Simulation summary

Hf2ZrS2Se4 [Cm] by PET-MAD-S 1.6+D3(BJ) (machine-learned potential) -> mean atomic volume 24.4 Å³ per atom
MgCuP [Pnma] by DFT (r2SCAN) -> mean atomic volume 14.6 Å³ per atom